Simulation summary

crystal & space group & case & functional & remark & highest optical phonon frequency at Γ [1/cm] \\
\hline
MoS2 (molybdenum disulfide) & - & 2D slab, +1.5% biaxial strain in its plane & REBO (force field) & without LO-TO splitting & 499 \\
trigonal GaInAsBi & P3m1 & on the lattice of GaInAsSb & LDA & without LO-TO splitting & 256 \\